First-principles data

[r²SCAN] V2YLaO8 (No. 119): centre of the most intense infrared absorption band = 778 cm^-1, intensity of the strongest IR band = 5602 km/mol, ΣI_IR = 11925 km/mol, max. polar LO freq. = 953 cm^-1
[r2SCAN+U] TiCr2O4 (No. 141), at 600 K: median heat-carrier speed in the most thermally conductive direction = 2.7 km/s, median phonon lifetime (heat-carrying modes, κ_max direction) = 1.8 ps
[r2SCAN+rVV10] PtGeS4 (No. 12): root-mean-square displacement of sulfur atoms along a at 298 K = 0.088 Å, u_rms(S) along b at 298 K = 0.077 Å, rms displacement of S along c at 298 K = 0.077 Å
[r2SCAN + SOC] Bi3Ba4NaO12 (No. 229) (remark: The undoped crystal's own electrons and holes change the coefficient by 10 μV/K or more up to 10¹⁸ per cm³ at 900 K, and the second set's often at heavier doping and lower temperature too. Those values hang on the gap, and on giving electrons and holes the same relaxation time. r2SCAN usually makes a gap too narrow. HSE06 gives these bands a gap of 2.13 eV): carrier concentration n = p in the undoped material at 900 K = 1.6e+17 per cm³
[r²SCAN] half-Heusler TiNiGe (F-43m), at 300 K: 50% thermal conductivity accumulation frequency at 100 nm grain size = 133 cm^-1, 90% thermal conductivity accumulation frequency at 100 nm grain size = 228 cm^-1
[HSE] double perovskite barium dysprosium niobate, n-type carriers: thermoelectric power at 300 K and a carrier density of 1e+18 cm⁻³ = -658 μV/K, thermoelectric power at 300 K and a carrier density of 1e+19 cm⁻³ = -460 μV/K, thermoelectric power at 300 K and a carrier density of 1e+20 cm⁻³ = -265 μV/K, thermoelectric power at 300 K and a carrier density of 1e+21 cm⁻³ = -87 μV/K
[r²SCAN] M'-holmium tantalate, at 300 K: phonon frequency at which cumulative κ_lat reaches 50% of the total = 65 cm^-1, phonon frequency at which cumulative κ_lat reaches 90% of the total = 288 cm^-1
[r2SCAN+rVV10] Mg4Se3S (Pmn21), at 300 K: κ_ph ∥ a = 11 W/m-K, lattice thermal conductivity along the b axis = 10 W/m-K, phonon thermal conductivity parallel to c = 13 W/m-K